DFT results

Compound  Symmetry  System  Method  Remark  Result
arsenic-doped 2H-WS2 (P63/mmc) at a doping level of 3.7×10²⁰ atoms/cm³ (1% S-site substitution)  -  layered crystal in bulk form, neutral dopant superlattice, r2SCAN+rVV10 cell parameters of the undoped host, SOC excluded  TASK on r²SCAN+rVV10 geometries  not checked against measurements  p/NA 1
gaseous SnMe3(iPr)  -  -  PBE0-D3(BJ)  -  electric dipole moment 0.17 D; HOMO energy, E_HOMO -6.88 eV; theoretical HOMO-LUMO energy gap 6.54 eV; ZPE correction to the electronic energy 526.6 kJ/mol; S°_298 474 J/(mol K); harmonic wavenumber of the most intense infrared absorption 775 1/cm
amorphous InGaZnO4 of low density (5.24 g/cm³)  -  O atom (bonded to 2 In, 1 Ga and 1 Zn; 2.82 Å from the defect) at interstitial H (charge -1; as a hydroxyl; nearest metals In at 2.6 Å, In at 2.6 Å, Ga at 2.7 Å, Ga at 2.8 Å and In at 2.8 Å)  HSE06 on r²SCAN geometries  such values missed their lab check; a learned potential made the glass; metals trap two of the electrons, and in HSE06 such forms are almost never as stable as charge +1  C_Q (e²qQ/h) of ¹⁷O -1.88 MHz
sinoite (Si2N2O)  -  N-on-O antisite (N_{O}), charge -1, Cs symmetry, local vibrational mode: the 2nd highest of 2, in a phonon gap  r2SCAN meta-GGA  its lab check passed, but had no case like this; may lie within the host's longitudinal optical band  harmonic wavenumber ν̃ 800 1/cm; harmonic vibrational frequency with the defect's ¹⁴N replaced by ¹⁵N 796 1/cm
Ti(CH3CH(CH2)CH3)(N(CH3)2)2Cl adsorbed on Al-terminated γ-TiAl(110)  -  -  rev-vdW-DF2  this method missed its lab check  formation energy (reference states: Ti(s), CH4(g), NH3(g), HCl(g), H2(g)) 1.94 eV
wurtzite AlN, 180° domain wall, (10-10) wall plane  -  IDB* zigzag inversion domain boundary, -4% biaxial strain perpendicular to the c axis  HSE06 on r²SCAN+rVV10 geometries  not checked against measurements; small changes of the gap are unreliable  theoretical energy band gap (of a single domain, on the supercell's k-mesh) 6.1 eV; theoretical energy band gap (with the walls, on the supercell's k-mesh) 6.1 eV; valence band maximum referenced to the monodomain VBM -0.02 eV; CBM relative to the single-domain CBM -0.02 eV
amorphous SiO2 bearing 4.1 silicon-bound CH3 groups per square nanometer  -  surface C atom (bonded to 3 H; 1.0 Å below the adsorbate-free surface's top heavy atom) beside reacted OH (bonded to the surface, from which CH3 came loose), adsorbed at an areal density of 0.69/nm²  PBEsol ΔSCF on r²SCAN+rVV10 geometries  its lab check passed, but had no case like this; one small patch, and a learned potential made the glass; other products may be lower; less sure, as electrons probably drifted into a level that the hole pulls down; about the mean of a spin-split line  C 1s binding energy (referenced to the vacuum level of the adsorbate-free surface, calibrated to one measured line) 290.44 eV
reaction CH3C(C)C(CH)(CH3)O* + O* → CH3C(C)C(C)(CH3)O* + OH* on the Ru(0001) surface  -  -  r²SCAN+rVV10//rev-vdW-DF2  not checked against measurements  ΔEr (each adsorbed species calculated separately) 0.33 eV
solution-phase reaction SiF(SiH3)3 + H2O → SiF(OH)(SiH3)2 + SiH4 (solvent: water)  -  1 M in pure H2O, no dissociation, no explicit solvent waters  DLPNO-CCSD(T)/CBS//B3LYP-D4 plus ωB97M-V/SMD solvation  checked against only a few measurements  ΔG of reaction (25 °C) -95.5 kJ/mol
a 4-layer stack of InSe in AbbA BccB CaaC BccB stacking  -  sites lettered from the bottom, anions in capitals  r²SCAN+rVV10  not checked against measurements  atom-averaged electrostatic potential of layer 2 minus that of layer 1 (counting from the bottom) 12.6 mV; areal density of electrons transferred upward from layer 1 to layer 2 0.19 ×10¹² cm⁻²; atom-averaged electrostatic potential of layer 3 minus that of layer 2 (counting from the bottom) -1.7 mV; areal density of electrons transferred upward from layer 2 to layer 3 0.32 ×10¹² cm⁻²; atom-averaged electrostatic potential of layer 4 minus that of layer 3 (counting from the bottom) -11.5 mV; areal density of electrons transferred upward from layer 3 to layer 4 -0.22 ×10¹² cm⁻²
loss of one F atom from adsorbed SiClF to the surface, forming SiCl* and F*, on Si-terminated Mo3Si(110)  -  -  rev-vdW-DF2  this method missed its lab check  Ea from the adsorbed reactant 0.69 eV
4H-SiC  #186  complex of an interstitial O atom and N replacing C (O_{i}–N_{C}), 4H polytype, charge +1, on the C site with 4 Si at 1.88 to 1.90 Å, atom: O with 1 C at 1.42 Å and 1 Si at 1.59 Å, part of the defect  HSE06 ΔSCF on r²SCAN geometries  such values missed their lab check  O 1s binding energy minus that of oxygen substituting for carbon in charge state +2 -1.48 eV